First-principles data

With SevenNet-l3i5 (machine-learned potential), we obtain for Ba2 O5 S1 (space group C2/m, No. 12) an E_f of -2.29 eV/atom.